DFT results

At the PBEsol ΔSCF on r²SCAN+rVV10 geometries level, a Zr atom (in C8H26N4Zr; bonded to 4 N, and to 2 O of the surface) of reacted Zr(NMe2)4 (turned into C8H26N4Zr (with H2 from the slab, on O)) on hydroxylated (001) surface of anatase TiO$_2$ with 4.7 terminal OH groups per nm² (coverage 0.78 per nm²) (remark: its lab check passed, but had no case like this; the real surface's full reconstruction is left out; its calibration, in a metal, may not carry over; other products may be lower; less sure for a transition metal in a compound) shows a binding energy E$_b$ of the zirconium 3d5/2 level with respect to the vacuum level of the surface without adsorbates (calibrated to one measured line) of 186.20 eV.
According to PBEsol ΔSCF on r²SCAN+rVV10 geometries, a surface Zr atom (bonded to 6 O, and to O of the adsorbate; 1.6 Å below the adsorbate-free surface's top heavy atom) beside intact adsorbed CO2 on hydroxylated monoclinic ZrO$_2$($\bar{1}$11) surface (4.5 bridging OH/nm²) (coverage 0.75 per nm²) (remark: its lab check passed, but had no case like this; its calibration, in a metal, may not carry over; a bond of the surface opens; less sure for a transition metal in a compound) has a binding energy E$_b$ of the zirconium 3d5/2 level with respect to the vacuum level of the surface without adsorbates (calibrated to one measured line) of 185.86 eV.
At the PBEsol ΔSCF on r²SCAN+rVV10 geometries level, a Zr atom (in C6H18N3Zr; bonded to 3 N, and to N of the surface) of the adsorbed product of the step Zr(NMe2)4 → Zr(NMe2)3* + NMe2* on clean TiN(100) slab (coverage 0.86 per nm²) (remark: its lab check passed, but had no case like this; the program warned about the relaxation's electronic state; its calibration, in a metal, may not carry over; the product may have lower forms; less sure for a transition metal in a compound) shows a binding energy of the Zr 3d5/2 photoemission line (zero at the Fermi level, calibrated using one measured line) of 179.88 eV.
At the PBEsol ΔSCF on r²SCAN+rVV10 geometries level, a Zr atom (bonded to 4 O, and to O of the surface) of intact adsorbed Zr(OEt)4 on α-cristobalite SiO2(101) with 4.9 single silanols per nm² (coverage 0.61 per nm²) (remark: its lab check passed, but had no case like this; its calibration, in a metal, may not carry over; less sure for a transition metal in a compound) shows a binding energy E$_b$ of the zirconium 3d5/2 level with respect to the vacuum level of the surface without adsorbates (calibrated to one measured line) of 186.65 eV.
At the PBEsol ΔSCF on r²SCAN+rVV10 geometries level, a Zr atom (bonded to 4 Cl, and to 2 As and Ga of the surface) of intact adsorbed ZrCl4 on clean GaAs(110) slab (coverage 0.74 per nm²) (remark: its lab check passed, but had no case like this; its calibration, in a metal, may not carry over; less sure, as electrons probably drifted into a level that the hole pulls down; less sure for a transition metal in a compound) shows a binding energy E$_b$ of the zirconium 3d5/2 level with respect to the vacuum level of the surface without adsorbates (calibrated to one measured line) of 186.61 eV.
At the HSE06 ΔSCF on r²SCAN+rVV10 geometries level, a Zr atom (in C6H18N3Zr; bonded to 3 N, and to 2 O of the surface) of the adsorbed product of the step O-H* + Zr(NMe2)4 → O-Zr(NMe2)3* + HNMe2 on amorphous Ta$_2$O$_5$ with a surface OH density of 4.7 nm⁻² (coverage 0.79 per nm²) (remark: its lab check passed, but had no case like this; one small patch, and a learned potential made the glass; the surface is metastable, as it has a lower form; its calibration, in a metal, may not carry over; the product may have lower forms; less sure for a transition metal in a compound) shows a binding energy E$_b$ of the zirconium 3d5/2 level with respect to the vacuum level of the surface without adsorbates (calibrated to one measured line) of 185.35 eV.
At the HSE06 ΔSCF on r²SCAN+rVV10 geometries level, a Zr atom (in Cl3Zr; bonded to 3 Cl, and to 3 O of the surface) of the adsorbed product of the step O-H* + ZrCl4 → O-ZrCl3* + HCl on (010)-oriented β-Ga$_2$O$_3$ with a hydroxylated surface (terminal OH: 5.8 × 10¹⁴ cm⁻², bridging OH: 5.8 × 10¹⁴ cm⁻²) (coverage 0.73 per nm²) (remark: its lab check passed, but had no case like this; its calibration, in a metal, may not carry over; the product may have lower forms; less sure for a transition metal in a compound) shows a binding energy E$_b$ of the zirconium 3d5/2 level with respect to the vacuum level of the surface without adsorbates (calibrated to one measured line) of 187.54 eV.
According to r²SCAN ΔSCF on r²SCAN+rVV10 geometries, a Zr atom (in a molecule with no bond to the surface; bonded to 3 N and 5 C) of intact adsorbed ZrCp(NMe2)3 on NH$_2$/NH-terminated β-Si$_3$N$_4$(0001) with 6.0 NH$_2$ nm⁻² and 6.0 NH nm⁻² (coverage 0.67 per nm²) (remark: its lab check passed, but had no case like this; its calibration, in a metal, may not carry over; less sure for a transition metal in a compound) has a binding energy E$_b$ of the zirconium 3d5/2 level with respect to the vacuum level of the surface without adsorbates (calibrated to one measured line) of 184.90 eV.